First-principles data

crystal; symmetry; system; method; remark; result
Mn2AsPO8; Amm2; -; MACE-MPA-0 (machine-learned potential); doubtful: the cell and its end members may not have kept one structure; mixing energy relative to MnPO4 and MnAsO4 in the Cmcm structure 1.385 meV per atom
β-Ge3N4; P63/m; (0001) surface, 4.6 Å film; LDA; -; electron affinity 6.02 eV